Calculated properties

YAuGa (C2/m) / DFT-PBEsol / electronic DOS in a window of about ±0.2 eV centered on the Fermi energy 0.400 states/eV per atom / Hill-averaged shear modulus GH 51.53 GPa / E_VRH 132.5 GPa / polycrystalline Poisson's ratio ν (Hill average) 0.286 / longitudinal wave velocity of the polycrystalline aggregate 4.189 km/s / polycrystalline transverse sound velocity 2.293 km/s
C18H16N4O2 (P-1) / HSE06+D3(BJ) / calculated Eg 2.38 eV
ScInAl2N4 (Cmmm), at 3 GPa / DFT-r2SCAN / volume per atom 10.3 Å^3/atom
RbAlS2 (C2/c) / DFT-PBEsol / direction-averaged hole mass mh (harmonic mean) 1.547 mₑ / Hill-averaged shear modulus GH 9.01 GPa / E_VRH 23.14 GPa / median ħω of optical transitions 6.980 eV / energy relative to the Immm phase -20.11 meV/atom
Sc2Ni9Ga (P4/mmm) / DFT-HSE06 (remark: doubtful: the cells may be in different spin or electronic states, so their differences needn't come from the stated change) / electronic DOS in a window of about ±0.4 eV centered on the Fermi energy 0.306 states/eV per atom / spin polarization ratio near the Fermi energy -37.54 % / largest single-site spin moment (m_max) 0.644 μB
CuAuInSn2 (P3m1) / DFT-PBEsol / formation enthalpy -0.03 eV/atom
diiron silicide (Fe2Si) (P-62m), at 6 GPa / DFT-PBEsol / unit-cell parameter a 6.468 Å / unit-cell parameter c 2.636 Å / density 7.291 g/cc / mean nearest-neighbor separation 2.342 Å / minimum distance from Fe to its nearest neighbors 2.300 Å / maximum first-shell Fe–neighbour separation r_max 2.636 Å; vs observed: Fe2Si (phase not stated) at ambient pressure: density = 7 g/cm³
ordered Ba0.5Sr0.5Cl2 (P4/mmm), +1.6% biaxial strain in the (110) plane / mBJ (remark: doubtful) / effective mass of electrons 1.03 mₑ